{"formula": "SiCl4 adsorbed on Si-terminated hexagonal MoSi2(10-11)", "xc": "rev-vdW-DF2", "maximum Cl–Si bond distance in the adsorbate [Å]": 2.04}